When orthorhombic ordered Mg₁.₅Zn₀.₅Rh (Cmmm, #65) is calculated with DFT-r2SCAN, the 4d-projected local density of states at the Fermi level per eV per rhodium atom is 0.74 and the 3d-projected local density of states at the Fermi level per eV per zinc atom is 0.013. When orthorhombic GaMo₅Nb₆ (Immm, #71) is calculated with DFT-r2SCAN, the 4d-projected local density of states at the Fermi level per eV per niobium atom is 0.48, the 4d-projected local density of states at the Fermi level per eV per molybdenum atom is 0.49, the 4s-projected local density of states at the Fermi level per eV per gallium atom is 0.047 and the 4p-projected local density of states at the Fermi level per eV per gallium atom is 0.24. We ran DFT-r2SCAN on hexagonal C₂GaTaTi₂ (P6₃/mmc, #194) and found that its 3d-projected local density of states at the Fermi level per eV per titanium atom is 0.66, its 5d-projected local density of states at the Fermi level per eV per tantalum atom is 0.52, its 4s-projected local density of states at the Fermi level per eV per gallium atom is 0.013, its 4p-projected local density of states at the Fermi level per eV per gallium atom is 0.12 and its 2p-projected local density of states at the Fermi level per eV per carbon atom is 0.039. We ran DFT-r2SCAN on hexagonal Ga₂Rh₃Y (P6/mmm, #191) and found that its 4d-projected local density of states at the Fermi level per eV per yttrium atom is 0.46, its 4d-projected local density of states at the Fermi level per eV per rhodium atom is 0.51, its 4s-projected local density of states at the Fermi level per eV per gallium atom is 0.035 and its 4p-projected local density of states at the Fermi level per eV per gallium atom is 0.33. When monoclinic Cu₂Pt₅Rh₂ (C2/m, #12) is calculated with DFT-r2SCAN, the 4d-projected local density of states at the Fermi level per eV per rhodium atom is 1.90, the 5d-projected local density of states at the Fermi level per eV per platinum atom is 1.05 and the 3d-projected local density of states at the Fermi level per eV per copper atom is 0.41. We ran r2SCAN+rVV10 on tetragonal BiSn₄Te₃ (I4/mmm, #139) and found that its 6s-projected local density of states at the Fermi level per eV per bismuth atom is 0.046, its 6p-projected local density of states at the Fermi level per eV per bismuth atom is 0.88, its 5s-projected local density of states at the Fermi level per eV per tin atom is 0.15, its 5p-projected local density of states at the Fermi level per eV per tin atom is 0.21, its 5s-projected local density of states at the Fermi level per eV per tellurium atom is 0.020 and its 5p-projected local density of states at the Fermi level per eV per tellurium atom is 0.28. We ran DFT-r2SCAN on orthorhombic MgNi₆Sc₅ (Immm, #71) and found that its 3d-projected local density of states at the Fermi level per eV per scandium atom is 0.53 and its 3d-projected local density of states at the Fermi level per eV per nickel atom is 0.43. We ran DFT-r2SCAN on monoclinic Ca₃Cu₄Mg₇ (C2/m, #12) and found that its 3d-projected local density of states at the Fermi level per eV per calcium atom is 0.61 and its 3d-projected local density of states at the Fermi level per eV per copper atom is 0.052. We ran DFT-r2SCAN on hexagonal BaPdZn (P6₃/mmc, #194) and found that its 5d-projected local density of states at the Fermi level per eV per barium atom is 0.65, its 4d-projected local density of states at the Fermi level per eV per palladium atom is 0.12 and its 3d-projected local density of states at the Fermi level per eV per zinc atom is 0.005. We ran DFT-r2SCAN on tetragonal Ca₂MnPd₉ (P4/mmm, #123) and found that its 3d-projected local density of states at the Fermi level per eV per calcium atom is 0.16, its 3d-projected local density of states at the Fermi level per eV per manganese atom is 0.24 and its 4d-projected local density of states at the Fermi level per eV per palladium atom is 0.76. When Mo2Ni6Rh (C2/m) is calculated with DFT-r2SCAN, the 4d-projected local density of states at the Fermi level per eV per molybdenum atom is 0.63, the 3d-projected local density of states at the Fermi level per eV per nickel atom is 0.48 and the 4d-projected local density of states at the Fermi level per eV per rhodium atom is 0.60. We ran DFT-r2SCAN on rock salt titanium carbide (Fm3̄m, #225) and found that its 3d-projected local density of states at the Fermi level per eV per titanium atom is 0.12 and its 2p-projected local density of states at the Fermi level per eV per carbon atom is 0.12. When monoclinic PdRh₂Te₆ (C2/m, #12) is calculated with r2SCAN+rVV10, the 4d-projected local density of states at the Fermi level per eV per palladium atom is 0.38, the 4d-projected local density of states at the Fermi level per eV per rhodium atom is 0.38, the 5s-projected local density of states at the Fermi level per eV per tellurium atom is 0.039 and the 5p-projected local density of states at the Fermi level per eV per tellurium atom is 0.30. We ran DFT-r2SCAN on triclinic Ni₃Pt₇ (P1̄, #2) and found that its 3d-projected local density of states at the Fermi level per eV per nickel atom is 1.00 and its 5d-projected local density of states at the Fermi level per eV per platinum atom is 0.85. When Er6MnTe2 (P-62m) is calculated with r2SCAN+rVV10, the 5d-projected local density of states at the Fermi level per eV per erbium atom is 0.63, the 3d-projected local density of states at the Fermi level per eV per manganese atom is 0.27, the 5s-projected local density of states at the Fermi level per eV per tellurium atom is 0.005 and the 5p-projected local density of states at the Fermi level per eV per tellurium atom is 0.035. We ran DFT-r2SCAN on monoclinic Al₂Y₈Zn (C2/m, #12) and found that its 4d-projected local density of states at the Fermi level per eV per yttrium atom is 0.90, its 3d-projected local density of states at the Fermi level per eV per zinc atom is 0.013 and its 3p-projected local density of states at the Fermi level per eV per aluminum atom is 0.24.